Calculated properties

| compound | space group | system | theory | remark | result | experimental value |
|---|---|---|---|---|---|---|
| MgAl2SiN4 | Pmn21 | temperature: 300 | r2SCAN | - | largest eigenvalue of κ_lat (r2SCAN, phonon BTE, T = 300 K) 107.44 W/m-K; lattice contribution to the thermal conductivity at room temperature (directional average, single isotope per element, r2SCAN + BTE) 107.90 W/m-K; fractional four-phonon contribution to the inverse lifetime of heat-carrying phonons at room temperature from Boltzmann transport theory at the r2SCAN level 2.0 %; cutoff MFP giving half of the total lattice thermal conductivity at room temperature by the BTE with the r2SCAN meta-GGA 275.8 nm; aa component of the lattice thermal conductivity tensor at room temperature (BTE with r2SCAN force constants) 103.40 W/m-K; lattice thermal cond. κ_latt ∥ b (T = 300 K, r2SCAN, Boltzmann eq.) 99.39 W/m-K | - |
| Cd1 Ga1 Sb1 Te1 | R3m | temperature: 300, grain: 20, mass of: Cd, mass: 200.6 | Boltzmann equation in r2SCAN, with Cd's mass set to 200.6 | - | share of κ_lat due to interband phonon tunnelling at room temperature (r2SCAN, Boltzmann equation, mass substitution on one element) 0.62 %; r2SCAN BTE 4ph share of heat-carrying phonon scattering at room temperature with mass substitution on one element 17.5 %; phonon mean free path at 50% cumulative lattice thermal conductivity at room temperature (BTE, r2SCAN, one element's mass changed) 64.4 nm; a-axis lattice thermal conductivity κ_lat at room temperature with mass substitution on one element (r2SCAN, phonon BTE) 6.87 W/m-K; b-axis lattice thermal conductivity at room temperature (BTE, r2SCAN) with the atomic mass of one element changed 6.87 W/m-K; κph ∥ c (300 K, phonon BTE, DFT-r2SCAN, modified mass for one element) 4.89 W/m-K | - |
| Bi1 O6 Ru2(0001) | P-31m | - | r2SCAN | may be polar | surface energy 0.89 J/m2 | - |
| K2SO3 | P-3m1 | - | r2SCAN+rVV10 | - | formation energy -1.91 eV/atom | formation enthalpy -266.9 kcal/mol (298 K) |